{"compound": "Ti adatom on free-standing graphene with a tetravacancy (one C and its three nearest neighbours removed)", "method": "RPBE on r2SCAN+rVV10 geometries", "remark": "the same calculation in r2SCAN+rVV10 missed its lab check", "binding energy at the most stable site, relative to the free atom (positive = bound) [eV]": 4.48, "energy at the global minimum site vs. adatom on the pristine sheet [eV]": -3.35}
{"compound": "amorphous SiO2 on β-Ga2O3(001)", "system": "mean line of the regular Ga atoms inside the β-Ga2O3 in a stack", "method": "PBEsol on HSE06 geometries", "remark": "one small model of the interface", "standard deviation of per-atom Ga 2p shifts in the initial-state approximation [eV]": 0.24}
{"compound": "amorphous TiO2", "system": "reaction Ti-O + H2 → Ti-H + H-O of one molecule with one Ti-O bond, at one 1.92 Å bond picked as typical, with the attacked Ti bonded to 6 O, and the leaving O to 3 Ti at angles of 97° and 155° to the bond", "method": "r2SCAN+rVV10", "remark": "this method missed its lab check on reaction energies; a learned potential made the glass; the search is unsure in glasses with a metal; reducing the cations instead may be far more favourable; the attacked bond doesn't fully break", "reaction free energy ΔG (T = 25 °C, p = 1 bar for each gas) [eV]": 1.84, "reaction free energy ΔG (T = 400 °C, p = 1 bar for each gas) [eV]": 2.35, "reaction free energy ΔG (T = 900 °C, p = 1 bar for each gas) [eV]": 3.03}
{"compound": "tetragonal BaTiO3", "space_group": "P4mm", "system": "Ni_{Ti}", "method": "DD-RSH-CAM", "remark": "the perfect host is probably unstable at 0 K; this charge state isn't settled", "shortest Ni–O separation, defect charge 0 [Å]": 2.05, "off-center distance of the Ni dopant, charge state 0 [Å]": 0.23, "shortest Ni–O separation, defect charge -1 [Å]": 2.05, "off-center distance of the Ni dopant, charge state -1 [Å]": 0.11, "shortest Ni–O separation, defect charge -2 [Å]": 2.10, "off-center distance of the Ni dopant, charge state -2 [Å]": 0.09}
{"compound": "an O vacancy near the interface of amorphous Al2O3 on amorphous InGaZnO4", "system": "1.5 Å into the amorphous InGaZnO4 from interface 1, total charge +1, reaction: H in the O vacancy → the vacancy + H on a nearby anion", "method": "HSE06 + transition-state theory with a kT/h prefactor", "remark": "one path at one site in one model; not checked against measurements", "order of magnitude, log10(k/s⁻¹), of the forward rate with zero-point vibrational energy correction at 125 °C": -3.9, "order of magnitude, log10(k/s⁻¹), of the forward rate with zero-point vibrational energy correction at 400 °C": 3.2, "log10(k_rev/s⁻¹) with zero-point energy correction at 125 °C": 0.2, "log10(k_rev/s⁻¹) with zero-point energy correction at 400 °C": 5.7}
{"compound": "pristine p(2×2)-reconstructed Si(100) with buckled dimers", "system": "surface Si atom (bonded to 3 Si, and to O of the adsorbate; 0.4 Å below the adsorbate-free surface's top heavy atom) beside intact adsorbed W(CO)6, coverage 0.85 per nm²", "method": "HSE06 ΔSCF on r2SCAN+rVV10 geometries", "remark": "its lab check passed, but had no case like this; at best metastable, as a reacted form is lower", "BE(Si 2p3/2) relative to E_vac of the surface prior to adsorption (single-line experimental calibration) [eV]": 105.41, "Si 2p3/2 CLS relative to the substrate component [eV]": 1.12}
{"compound": "t-ZrO2:Gd (P42/nmc) with 6.25% Gd on the cation sublattice and 1.56% charge-compensating V_O on the O sublattice", "system": "clamped to the polar phase's (111) plane at 0% biaxial strain, in its own lowest orientation, one quasi-random Zr30Gd2O63 cell", "method": "PBEsol", "remark": "the same calculation in r2SCAN+rVV10 missed its lab check", "mean static k value at fixed strain": 43.7, "out-of-plane static permittivity at fixed strain, fourfold axis about 55° from the film normal": 41.2, "smallest principal component of the clamped static dielectric tensor": 22.4, "intermediate principal value of the clamped static dielectric tensor": 53.1, "largest principal low-frequency dielectric constant, clamped (fixed strain)": 55.6}
{"compound": "monoclinic ZrO2", "space_group": "P21/c", "system": "F_{O}, threefold O site, charge +1", "method": "r²SCAN", "F off-site displacement Δr [Å]": 0.06}
{"compound": "amorphous SiO2 film surface with an areal OH density of 4.1/nm²", "system": "tetrakis(dimethylamido)hafnium adsorbed on a full inhibitor layer of butanoic acid (bound by nPrCOOH + OH* → C4H7O2* + H2O; 3.4 per nm²), less one molecule per cell,, 1.45 nm² cell", "method": "ωB97M-V//r2SCAN+rVV10", "remark": "not checked against measurements; one patch of a glass that a learned potential made; the slab has a lower form", "energy change on adsorption of the intact molecule (negative if bound) [eV]": -1.09}
{"compound": "Al(NMe2)3 adsorbed on bare TiN(100)", "system": "coverage 0.86 per nm², intact", "method": "r2SCAN+rVV10", "E_def(surface) [eV]": 0.50, "molecular deformation energy on adsorption [eV]": 1.72, "adsorbate-slab interaction energy, excluding deformation energies [eV]": -5.40, "nonlocal dispersion contribution to the adsorption energy [eV]": -0.94}
{"compound": "single Ga_Si defect 1.9 Å beneath the Si-terminated NbSi2(10-12) surface", "method": "r2SCAN+rVV10 on rescaled rev-vdW-DF2 geometries", "remark": "the same calculation in rev-vdW-DF2 missed its lab check on pure metals", "Ga-on-Si defect formation energy E_f (chemical potentials: gas-phase GaH3 − 3/2 H2 for Ga, elemental solid for Si) [eV]": -0.83, "E_segr from a like site at 4.1 Å depth to this site (negative if exothermic) [eV]": 0.22}
{"compound": "reaction 2 Co(acac)3(g) + 9 Al(CH3)3(g) → Co2Al9(s) + 1/2 CH3CHCH2(g) + 27/2 C2H4(g) + 12 CO(g) + 33/2 CH4(g)", "system": "acac: acetylacetonate", "method": "RPBE//rev-vdW-DF2", "remark": "this method missed its lab check, putting depositions too far uphill", "electronic energy change of the reaction, ΔE [eV]": 6.24, "ΔrG at 200 °C, pi = 1 bar for every gas [eV]": -14.96, "ΔrG at 300 °C, pi = 1 bar for every gas [eV]": -19.03, "ΔrG at 400 °C, pi = 1 bar for every gas [eV]": -23.01}
{"compound": "bond scission in a free Sb(CF3)Cl2 molecule to form SbCl2 and CF3", "method": "CCSD(T)//ωB97X-D3(BJ)", "remark": "not checked against measurements", "bond dissociation energy D_0 [eV]": 2.29}
{"compound": "I-atom loss on electron ionization of gaseous AsI3 (products: AsI2⁺ + I + 2 e⁻)", "method": "PBE0-D3(BJ)//ωB97X-D3(BJ)", "remark": "not checked against measurements", "thermochemical threshold at 0 K [eV]": 9.97}
{"compound": "polar o-ZrO2 with 3.12% of the cations replaced by Sr and 1.56% of the O sites left vacant as compensation", "system": "stress-free, one quasi-random Zr31SrO63 cell", "method": "r2SCAN+rVV10", "ECN(Sr)": 6.3, "mean bond length at Sr sites [Å]": 2.443, "ECN(Zr)": 6.6, "mean bond length at Zr sites [Å]": 2.143, "ECN(O)": 3.3, "mean bond length at O sites [Å]": 2.144}
{"compound": "Si0.5Ge0.5(100)-(2×1) with its dimer atoms each bearing one H", "system": "etch step (*Si)2(*SiH)GeF + HF(g) + H2O(g) → (*Si)(*SiH)GeF2 + *SiH + H2O(g) (HF breaking the Ge-Si back bond, with H2O as the proton's relay), at a site where one Ge atom starts bonded to F at 1.76, Si at 2.40, Si at 2.41, Si at 2.45 Å, 1.22 nm² cell", "method": "r2SCAN+rVV10", "remark": "this method missed its lab check on barriers; one random arrangement of the alloy; other bonds change too", "activation energy Ea, referenced to the adsorbed state [eV]": 1.73, "ΔETS (relative to the separated reactants) [eV]": 0.68, "reverse barrier from the adsorbed products [eV]": 1.21}
{"compound": "Ni-Al compound NiAl", "space_group": "Pm-3m", "system": "germanium diffusing by the vacancy mechanism, on Al's site, paired with a vacancy of Al", "method": "optB86b-vdW on r2SCAN geometries", "remark": "the same calculation in r2SCAN missed its lab check; an upper bound", "activation energy for diffusion with a frozen-in vacancy concentration [eV]": 1.60}
{"compound": "gaseous trifluoroacetic acid (CF3COOH)", "system": "C atom (bonded to 2 O and C), isolated molecule", "method": "RPBE ΔSCF on r2SCAN+rVV10 geometries", "C 1s core-electron binding energy (CEBE) relative to vacuum after calibration to a single measured line [eV]": 296.01, "ΔBE(C 1s) vs. gas-phase CH4 (reference C bonded to 4 H) [eV]": 5.17}
{"compound": "amorphous Al2O3 film surface with an areal OH density of 7.2/nm²", "system": "reaction [C4H9O3P]H* + MoO2Cl2 → [C4H9O3P]MoOCl2(OH)* at a full inhibitor layer of butylphosphonic acid (bound by BuPO3H2 + OH* → PC4H10O3* + H2O; 5.4 per nm²), 1.11 nm² cell", "method": "r2SCAN+rVV10", "remark": "not checked against measurements; one patch of a glass that a learned potential made; the reference layer relaxed to a lower form; the slab has a lower form", "energy change of reaction from isolated reactants to adsorbed products [eV]": -0.11}
{"compound": "zinc-blende GaP", "space_group": "F-43m", "system": "vacancy of Ga next to a vacancy of P, charge +1, spin 1/2, about Cs symmetry, nucleus: Ga with 4 P at 2.31 to 2.41 Å, 4.48 Å from the atom with the most spin, mean of 2 alike", "method": "DD-PBE0 on HSE06 geometries", "atomic spin population (Voronoi partitioning) [electrons]": -0.001}
{"compound": "[Cu(C6H6O7)(H2O)3]⁰(aq)", "system": "octahedral, doublet, ligand bound by 1 alcohol OH and 2 carboxyl O, protonated at carboxyl O and coordinated alcohol O; ligand, in any protonation state: citrate", "method": "ωB97M-V/SMD//B3LYP-D4 with 12 explicit outer waters", "total IAO charge on the outer water molecules [e]": 0.02}
{"compound": "amorphous InGaZnO4 (cooled at 3 K/ps)", "system": "In atom (bonded to 6 O; 2.96 Å from the defect) at interstitial H (charge -1; as a hydroxyl; nearest metals Ga at 2.3 Å, Zn at 2.5 Å, Zn at 2.6 Å, In at 3.0 Å and Zn at 3.1 Å)", "method": "LAK on r2SCAN geometries", "remark": "such values missed their lab check, which had only other elements; a learned potential made the glass; it may ionize in a larger cell; metals trap two of the electrons, and in HSE06 such forms are almost never as stable as charge +1", "¹¹⁵In C_Q [MHz]": -245}
{"compound": "AlN (aluminum nitride)", "space_group": "P63mc", "system": "perfect 1/3⟨11-20⟩ basal screw dislocation, Burgers vector 1/3⟨11-20⟩, line along ⟨11-20⟩, core structure: glide set, reconstructed with a double period, dipole array with cores 15 Å apart", "method": "dielectric-dependent r2SCAN hybrid on r2SCAN geometries", "remark": "the same calculation in r2SCAN missed its lab check", "excess core energy per unit length over the most stable r2SCAN core structure [eV/Å]": 0.478}
{"compound": "4H-SiC", "system": "P_{Si}, 4H polytype, quasi-cubic (k) Si site, charge +1, no free-carrier scattering, 1e20 defects/cm³, averaged over directions", "method": "r2SCAN + T-matrix and Boltzmann transport", "remark": "this method missed its lab check on dopants that give free carriers; the defect's scattering is probably a little low", "kL (T = 200 K) [W/m·K]": 881, "kL (T = 400 K) [W/m·K]": 263, "kL (T = 600 K) [W/m·K]": 153}
{"compound": "amorphous WO3, OH coverage 4.1 nm⁻² (native WOx model)", "system": "reaction O-H* + HfCl4 → O-HfCl3* + HCl at a full inhibitor layer of acetic acid (bound by AcOH + OH* → C2H3O2* + H2O; 3.4 per nm²), 1.46 nm² cell, gas at 10 Pa", "method": "transition-state theory on r2SCAN+rVV10", "remark": "not checked against measurements; from a constrained structure, not a true saddle; one patch of a glass that a learned potential made; with estimated vibrations", "Arrhenius activation energy of the reaction from the adsorbed state at 250 °C [eV]": 1.61, "log₁₀ of the Arrhenius prefactor for the surface reaction starting from the adsorbed state, in s⁻¹, at 250 °C": 13.6, "log10 of the rate constant from the adsorbed state in s⁻¹ at 250 °C": -1.9, "log10 kr (reverse reaction, kr in s⁻¹) at 250 °C": 3.7, "log10 γ (γ = reaction probability per collision) at 250 °C": -6.8}
{"compound": "Si(001)–SiO2 interface", "system": "Si atom (bonded to 5 O at 1.65 to 1.81 Å; 1.8 Å from the defect's centre; 3.6 Å into the amorphous SiO2 from the interface) at an O dangling bond (backed by one Si) (charge -1; 4.0 Å into the amorphous SiO2 from the interface) in a stack", "method": "r2SCAN ΔSCF on HSE06 geometries", "remark": "atoms' shifts narrowly missed their lab check; one small model of the interface; the frozen core made Si's shifts 12% too large in test molecules; includes this model's interface dipole", "ΔEB(Si 2p) referenced to the mean EB inside the Si without the defect [eV]": 3.13}
{"compound": "amorphous indium gallium oxide with an atomic In:Ga ratio of 2:1", "system": "O atom (neighbours Ga at 2.04 Å (which has 6 O), In at 2.12 Å (5 O), In at 2.19 Å (6 O), In at 2.26 Å (7 O)), defect-free, quenched sample 2", "method": "HSE06 ΔSCF on r2SCAN geometries", "remark": "not checked against measurements; a learned potential made the glass", "O 1s core-level shift (CLS) from the mean O binding energy in the pristine film [eV]": 0.46}
{"compound": "bond cleavage in H2O* to yield OH* and H* on Ru(10-15) with an acetylacetonate adlayer of 1.8 ligands nm⁻²", "system": "1.69 nm² cell, acac: acetylacetonate", "method": "RPBE//rev-vdW-DF2", "remark": "not checked against measurements", "ΔE_rxn (species adsorbed separately) [eV]": -0.57}
{"compound": "bare W(110)", "system": "etch step HCl(g) → Cl (on 3 W) + H (on 3 W) (HCl breaking its H-Cl bond), 1.13 nm² cell", "method": "r2SCAN+rVV10", "ZPVE correction to ΔE_rxn (product relative to separated reactants) [eV]": 0.03}
{"compound": "reactant complex of the gas-phase oxidative addition Mo(CH2CHCH2)Cp(CO) + H2O → MoH(CH2CHCH2)Cp(OH)(CO)", "system": "singlet", "method": "PBE0-D3(BJ)//ωB97X-D3(BJ)", "remark": "not checked against measurements", "H − H(separated reactants) at 298 K [kJ mol⁻¹]": -73.3}
{"compound": "C5H5 adsorbed on Ir(211)", "system": "1.82 nm² cell", "method": "RPBE//rev-vdW-DF2", "remark": "not checked against measurements", "E_f per adsorbate at 3.8 nm⁻² (average, referenced to CH4(g) and H2(g)) [eV]": 6.41}
{"compound": "a-In–Ga–Zn–O with cation ratio In:Ga:Zn = 4:1:1", "system": "O atom (bonded to 3 In and 1 Zn; 3.18 Å from the defect) at interstitial H (charge -1; as a hydroxyl; nearest metals Zn at 2.5 Å, In at 2.8 Å, In at 2.8 Å, Ga at 3.0 Å and Ga at 3.1 Å)", "method": "r²SCAN", "remark": "such values missed their lab check; a learned potential made the glass; it may ionize in a larger cell; metals trap two of the electrons, and in HSE06 such forms are almost never as stable as charge +1", "¹⁷O C_Q [MHz]": -1.83, "electric-field-gradient (EFG) asymmetry η": 0.66}